formula  symmetry  case  method  remark  result  experiment
a 3-atom Co cluster on Si(100)-(2×1), with one F on each dimer atom  -  lowest form found, including any reaction with the surface  r²SCAN+rVV10  this method missed its lab check; an atom lies within the surface; it reacts with the surface, and a lower structure may well be missing  cluster binding energy per atom vs. separated adatoms on the surface (positive = bound) -0.12 eV; average binding energy per atom of the supported cluster, free-atom reference (positive = bound) 3.67 eV  -
gaseous AsI3  -  name: arsenic triiodide  PBE0-D3(BJ)//ωB97X-D3(BJ)  not checked against measurements  adiabatic ionization energy (AIE) 8.80 eV; adiabatic electron affinity E_ea 2.28 eV  -
MoF6* + H* → MoF5* + HF* on Mo(111)  -  -  harmonic transition-state theory on optB88-vdW//rev-vdW-DF2  the same calculation in rev-vdW-DF2 missed its lab check on barriers; only an estimate, as no saddle converged; further bonds break past the saddle  log10(k_f/s⁻¹) at 200 °C, per site at unit coverages 8.5; log10(k_f/s⁻¹) at 300 °C, per site at unit coverages 8.9; log10(k_f/s⁻¹) at 400 °C, per site at unit coverages 9.3; log10 of the backward rate constant in site⁻¹ s⁻¹ at 300 °C and unit coverages 5.8  -
periodic stack of TiO2 and GeO2 (001) layers sharing one rutile lattice  -  3/3 periodicity in cation planes, stress-free lattice of Amm2 symmetry, a ≤ b taken along the ideal rutile axes  DFT (LDA)  not checked against measurements  lattice constant a 4.460 Å; b 4.460 Å; lattice constant c 2.913 Å; formula-unit volume 28.97 Å3; maximum deviation from 90° of the angles between lattice vectors 0.3 °  -
MgO (magnesium oxide)  Fm-3m, No. 225  P_O center, N_defect = 1e20 cm^-3, charge state -1, free-carrier scattering omitted  HSE06 (partly with r²SCAN force constants) + T-matrix and Boltzmann transport  the same calculation in r2SCAN missed its lab check on dopants that give free carriers; the defect's scattering is probably a little low  LTC at 300 K with a 20 nm boundary MFP 14.9 W/m·K; LTC at 300 K with a 100 nm boundary MFP 22.6 W/m·K; LTC at 300 K with a 1000 nm boundary MFP 30.7 W/m·K  -
the reaction SiClF* → SiCl* + F* on Si-terminated IrSi(011) (axes b < a < c)  -  -  harmonic transition-state theory on r²SCAN+rVV10//rev-vdW-DF2  the same calculation in rev-vdW-DF2 missed its lab check on barriers  lg(k_fwd/s⁻¹) at 200 °C 7.6; lg(k_fwd/s⁻¹) at 300 °C 8.5; lg(k_fwd/s⁻¹) at 400 °C 9.1; log10 of the backward rate constant in site⁻¹ s⁻¹ at 300 °C and unit coverages 9.0  -
clean Cu(111) surface  -  Si atom (bonded to 2 H and 2 Cl, and to 2 Cu of the surface) of intact adsorbed SiH2Cl2, adsorption density 1.14 nm⁻²  PBEsol ΔSCF on r²SCAN+rVV10 geometries  its lab check passed, but had no case like this  silicon 2p3/2 electron binding energy below the Fermi level after calibration against a single experimental peak 101.34 eV  -
the fcc Cu(111) / C11b WSi2(110) junction  -  listed from the bottom up, matched at 3:1 surface cells, strained by up to 1.9%, close-packed rows parallel  DFT-PBEsol  the same calculation in r2SCAN missed its lab check; an idealized interface  work of adhesion between the lower Cu and the upper WSi2 3.28 J/m2  -
molybdenum cluster (n = 2) on a bare TiN(100) substrate  -  lowest-energy geometry found, no chemical reaction with the support  r²SCAN+rVV10  this method missed its lab check  cluster binding energy per atom vs. separated adatoms on the surface (positive = bound) 1.15 eV; binding energy of one atom to the rest of the adsorbed cluster, relative to an isolated adatom (positive if bound) 2.30 eV; energy per atom relative to the bulk metal 2.85 eV; average binding energy per atom of the supported cluster, free-atom reference (positive = bound) 3.14 eV  -
clean Co(0001) surface  -  surface Co atom (bonded to 9 Co, and to C and S of the adsorbate; 0.3 Å above the adsorbate-free surface's top heavy atom) beside reacted thiophene (rearranged), adsorption density 1.19 nm⁻²  PBEsol ΔSCF on r²SCAN+rVV10 geometries  its lab check passed, but had no case like this; other products may be lower; about the mean of a spin-split line  Co 2p3/2 CLS relative to the substrate component 0.03 eV  -
α-cristobalite SiO2(101) with 4.9 Cl per nm²  -  etch step (*O)3SiCl + HF(g) + NH3(g) → (*O)3SiF + HCl(g) + NH3(g) (HF replacing Cl, with NH3 as the proton's relay), 1.63 nm² cell  HSE06-D3(BJ)//r²SCAN+rVV10  r2SCAN+rVV10 missed its lab check on barriers  E_a (from the adsorbed state) 0.30 eV; barrier height relative to the separated reactants -0.62 eV; max(E_later − E_earlier) over all pairs of states on the reaction pathway, desorption included 0.79 eV  -
O-atom transfer CrO2Cl2(g) + CO(g) → CrOCl2(g) + CO2(g)  -  -  CCSD(T)//ωB97X-D3(BJ)  the same calculation in ωB97M-V missed its lab check on transition metals' reaction enthalpies  enthalpy of reaction at 298 K -142.4 kJ/mol  -
coincidence interface of Al(111) with Ti-terminated TiN(111)  -  13:12 surface unit cells, twist angle 16.1°, in-plane strain in TiN of -1.7% and -1.7%  DFT-r2SCAN  an idealized interface  smallest cross-interface Al-N distance 3.73 Å; smallest cross-interface Al-Ti distance 2.75 Å  -
BaCd  Pm-3m  -  DFT-r2SCAN  -  lattice constant a 4.238 Å  a = 4.215 Å (bcc)
reaction of [Cu(H2O)6]²⁺ with C2H6O2 in water to give [Cu(C2H6O2)(H2O)5]²⁺ and H2O  -  ligand, in any protonation state: ethylene glycol  ωB97M-V/C-PCM//B3LYP-D4 with no outer waters  the same calculation in ωB97M-V/SMD missed its lab check  base-10 logarithm of the binding constant K at 25 °C 0.7  -
zinc-blende aluminum antimonide  -  Ru_i center  DD-RSH-CAM  -  shortest Ru–Al separation, defect charge +1 2.62 Å; shortest Ru–Al separation, defect charge 0 2.61 Å; shortest Ru–Al separation, defect charge -2 2.39 Å  -
ion-pair production in the gas phase (e + GaOBr → GaBr⁺ + O⁻ + e)  -  -  r²SCAN-D4//ωB97X-D3(BJ)  not checked against measurements  reaction threshold energy from thermochemistry at 0 K 11.36 eV  -
Cu self-diffusion along the coincidence interface of Cu(111) with Ti(0001)  -  4:3 lattice match, 30° rotation, strains of -0.6% and -0.6% in Ti  RPBE  the same calculation in r2SCAN missed its lab check; an idealized interface; metastable, as the host can rebuild around the defect  vacancy formation energy of Cu 1.01 eV  -
gas-phase reaction Ru(EtCp)(dmpd) + Si(OH)4 → Ru(OSi(OH)3)(EtCp) + Hdmpd  -  second reactant: a molecular model of a silanol, in a model with no Si-H; surface modeled: silica; Hdmpd: 2,4-dimethyl-1,3-pentadiene, dmpd: 2,4-dimethylpentadienyl  ωB97X-D3(BJ)  -  length of the newly formed H–C bond in the second product 1.10 Å; MBO of the newly formed H–C bond in product 2 0.96  -
amorphous In-Ga-Zn oxide (In:Ga:Zn = 2:1:1)  -  O atom (bonded to 1 Ga and 2 Zn at 1.81 to 1.91 Å), defect-free, quenched sample 7  LAK on r²SCAN geometries  such values missed their lab check; a learned potential made the glass  ¹⁷O NMR quadrupolar coupling parameter C_Q 4.40 MHz  -
the gas-phase dissociative electron attachment e⁻ + SiCpH2 → SiCpH⁻ (rearranged) + H  -  -  CCSD(T)//ωB97X-D3(BJ)  not checked against measurements  reaction threshold energy from thermochemistry at 0 K 1.66 eV  -
gas-phase reaction B(CH2SiMe3)Cl2 → BCl2 + CH2SiMe3  -  -  a collision-limit estimate on ωB97M(2)//PBE0-D3(BJ)  not checked against measurements  log10 k_∞ (s⁻¹), upper bound, 200 °C -30.4; log10 k_∞ (s⁻¹), upper bound, 300 °C -21.5; log10 k_∞ (s⁻¹), upper bound, 400 °C -15.3  -
adlayer of MeCp on Al/Sc-terminated Al3Sc(111)  -  supercell area of 1.16 nm²  RPBE//rev-vdW-DF2  not checked against measurements; a forced packing, past saturation  E_form per adsorbate (mean, 4.3 nm⁻², reference states CH4(g), H2(g)) 8.08 eV  -
amorphous InGaZnO_x (In/Ga/Zn molar ratio 1/4/1)  -  O atom (bonded to 3 Ga and 1 Zn; 2.79 Å from the defect) at an O vacancy (charge 0; the missing O was bonded to 1 In and 2 Ga; nearest metals In at 1.1 Å, Ga at 1.5 Å, Ga at 3.2 Å, Ga at 3.3 Å and Ga at 3.4 Å)  DFT-r2SCAN  not checked against measurements; a learned potential made the glass; includes a lasting rearrangement of the glass; with the core hole its sign may differ  initial-state contribution to the O 1s binding energy shift from the average over O atoms in the defect-free film 0.53 eV; initial-state chemical shift of the O 1s XPS binding energy from the same atom's defect-free value -0.05 eV  -